| crystal | space group | case | functional | remark | result |
|---|---|---|---|---|---|
| Ir2MnTe6 | - | (010) film, about 8 Å thick (on the ordered crystal's own axes), with Nb for the outermost Ir | DFT-HSE06 | - | electronic density of states near the Fermi level (within about 0.2 eV) 0.324 states/eV per atom; spin polarisation near the Fermi level 22.67 %; maximum local spin moment 4.440 Bohr magnetons |
| Ba-Au compound Ba2Au | #227 | (110) slab, 11.6 Å thick film | r2SCAN+SOC | - | electronic density of states near the Fermi level (within about 0.2 eV) 0.771 states/eV per atom |
| hafnium zirconium titanium nitride (Hf2Zr2TiN5) | #107 | (110) slab, 4.5 Å thick film | DFT-PBEsol | - | electronic density of states near the Fermi level (within about 0.2 eV) 0.488 states/eV per atom |
| V-Mo compound V6Mo | #12 | (100) slab, 17.8 Å thick film | DFT-PBEsol | - | electronic density of states near the Fermi level (within about 0.2 eV) 1.444 states/eV per atom |
| Ta-Nb-Mn compound Ta2Nb2Mn | #139 | (101) slab, 12.4 Å thick film | DFT-PBEsol | - | electronic density of states near the Fermi level (within about 0.2 eV) 0.914 states/eV per atom |
| calcium ruthenium oxide (Ca2Ru3O8) | #12 | (110) slab, 5.0 Å thick film | DFT-r2SCAN | - | electronic density of states near the Fermi level (within about 0.2 eV) 0.256 states/eV per atom; spin polarisation near the Fermi level -99.01 %; maximum local spin moment 1.055 Bohr magnetons |
| SrCuSn2 | - | (001) film, about 9 Å thick, with Pb for the outermost Sn | HSE12s | - | electronic density of states near the Fermi level (within about 0.2 eV) 0.386 states/eV per atom |
| YIrBi | P-62m | (10-10) surface, 13.1 Å film | DFT-PBEsol | - | electronic density of states near the Fermi level (within about 0.2 eV) 0.570 states/eV per atom |
| Ag-Zn-Ga compound AgZnGa | #156 | (11-20) slab, 8.8 Å thick film | r2SCAN+D3(BJ)-ATM | - | electronic density of states near the Fermi level (within about 0.2 eV) 0.291 states/eV per atom |
| strontium zinc germanide (SrZn2Ge2) | #129 | (100) slab, 4.3 Å thick film | r2SCAN+SOC | doubtful | electronic density of states near the Fermi level (within about 0.2 eV) 0.500 states/eV per atom |
| EuGa | C2/m | (001) surface, 10.5 Å film | HISS | - | electronic density of states near the Fermi level (within about 0.2 eV) 0.493 states/eV per atom; spin polarisation near the Fermi level -12.03 %; maximum local spin moment 7.028 Bohr magnetons |
| Ba-Pt-Al compound BaPt2Al2 | #129 | (100) slab, 4.4 Å thick film | DFT-PBEsol | - | electronic density of states near the Fermi level (within about 0.2 eV) 0.411 states/eV per atom |
| Co-Pt-Al compound Co4PtAl5 | #123 | (110) slab, 7.9 Å thick film | DFT-PBEsol | - | electronic density of states near the Fermi level (within about 0.2 eV) 0.681 states/eV per atom; spin polarisation near the Fermi level -3.76 %; maximum local spin moment 0.606 Bohr magnetons |
| RuPdGa2 | Fm-3m | - | DFT-PBEsol | - | electronic density of states near the Fermi level (within about 0.2 eV) 0.415 states/eV per atom; mean magnitude of the group velocity on the Fermi surface 5.015 10⁵ m/s; Voigt–Reuss–Hill shear modulus 58.88 GPa; E_VRH 160.6 GPa; elastic stiffness coefficient c11 245.2 GPa; elastic stiffness coefficient c12 170.9 GPa |
| V-Sn compound V2Sn | #139 | (100) slab, 6.5 Å thick film | DFT (LDA) | doubtful | electronic density of states near the Fermi level (within about 0.2 eV) 1.180 states/eV per atom |
| Ni-Al compound Ni4Al | #74 | - | DFT-HSE06 | - | electronic density of states near the Fermi level (within about 0.2 eV) 0.329 states/eV per atom; spin polarisation near the Fermi level -19.54 %; maximum local spin moment 0.759 Bohr magnetons |